Calculated properties

With r2SCAN+rVV10, we obtain for zinc- and silicon-codoped wurtzite GaN, with 8.33% and 8.33% of cation sites occupied, respectively (zero stress, single Ga40Zn4Si4N48 SQS, homogeneous polarization switching via the nonpolar h-BN-like phase) (remark: this method missed its lab check; real films switch at far lower fields) a forward intrinsic coercive field (maximum-slope estimate from the switching path) of 41.4 MV/cm and an ideal coercive field from the steepest point of the switching energy profile, backward of 42.6 MV/cm. Calculations on Sc-substituted wurtzite AlN (27.1% cation-site substitution) (zero stress, single Al35Sc13N48 SQS, homogeneous polarization switching via the nonpolar h-BN-like phase) with r²SCAN (remark: the same calculation in r2SCAN+rVV10 missed its lab check; real films switch at far lower fields) yield a forward intrinsic coercive field (maximum-slope estimate from the switching path) of 17.3 MV/cm and an ideal coercive field from the steepest point of the switching energy profile, backward of 16.8 MV/cm. Calculations on Al,Sc-codoped polar orthorhombic (Pca2_1) Hf0.5Zr0.5O2 with Al on 6.25% and Sc on 6.25% of the cation sites and compensating vacancies on 3.12% of the O sites (fully relaxed, one Hf14Zr14Al2Sc2O62 SQS, uniform shift-across (SA) switching path through Pbcm, O passing through the cation planes) with GGA-PBEsol (remark: the same calculation in r2SCAN+rVV10 missed its lab check; a more distorted form of the stress-free polar phase is lower; real films switch at far lower fields) yield a forward intrinsic coercive field (maximum-slope estimate from the switching path) of 15.8 MV/cm and an ideal coercive field from the steepest point of the switching energy profile, backward of 14.8 MV/cm. With r2SCAN+rVV10, we obtain for polar orthorhombic ZrO2 (space group 29) with cation-site Zn at 6.25% and compensating O vacancies on 3.12% of the O sublattice (fully relaxed, one Zr30Zn2O62 SQS, uniform shift-across (SA) switching path through Pbcm, O passing through the cation planes) (remark: this method missed its lab check; includes an atom's hop to another site; real films switch at far lower fields) a forward intrinsic coercive field (maximum-slope estimate from the switching path) of 19.5 MV/cm and an ideal coercive field from the steepest point of the switching energy profile, backward of 10.8 MV/cm. With LDA, we obtain for polar orthorhombic Hf0.5Zr0.5O2 (space group 29) with cation-site Al at 6.25% and compensating O vacancies on 1.56% of the O sublattice ((001)-oriented film at -2% epitaxial strain, biaxial, one Hf15Zr15Al2O63 special quasirandom structure, uniform switching through the Pbcm phase, oxygen ions passing through the cation planes) (remark: the same calculation in r2SCAN+rVV10 missed its lab check; real films switch at far lower fields) a forward intrinsic coercive field (maximum-slope estimate from the switching path) of 17.3 MV/cm and an ideal coercive field from the steepest point of the switching energy profile, backward of 14.2 MV/cm. Calculations on polar orthorhombic (Pca21) ZrO2 with Er on 6.25% of the cation sites and compensating vacancies on 1.56% of the O sites (stress-free, one quasi-random Zr30Er2O63 cell, uniform polarization reversal with oxygen crossing the cation planes, through Pbcm) with r2SCAN+rVV10 (remark: this method missed its lab check; real films switch at far lower fields) yield a forward intrinsic coercive field (maximum-slope estimate from the switching path) of 15.3 MV/cm and an ideal coercive field from the steepest point of the switching energy profile, backward of 14.0 MV/cm. Calculations on polar orthorhombic (Pca21) ZrO2 with Ba on 3.12% of the cation sites and compensating vacancies on 1.56% of the O sites ((111) film at 0% biaxial strain, one quasi-random Zr31BaO63 cell, uniform polarization reversal with the polar and spacer layers swapping roles) with GGA-PBEsol (remark: the same calculation in r2SCAN+rVV10 missed its lab check; real films switch at far lower fields) yield a forward intrinsic coercive field (maximum-slope estimate from the switching path) of 9.4 MV/cm and an ideal coercive field from the steepest point of the switching energy profile, backward of 7.1 MV/cm. With r2SCAN+rVV10, we obtain for the ferroelectric orthorhombic phase of HfO2 with 6.25% Ce on cation sites, the dopants filling neighbouring cation layers perpendicular to [010] one after another (stress-free Hf30Ce2O64 supercell, uniform polarization switching through the Pbcm phase, oxygen passing through the cation planes) (remark: this method missed its lab check; real films switch at far lower fields) a forward intrinsic coercive field (maximum-slope estimate from the switching path) of 16.9 MV/cm and an ideal coercive field from the steepest point of the switching energy profile, backward of 16.9 MV/cm.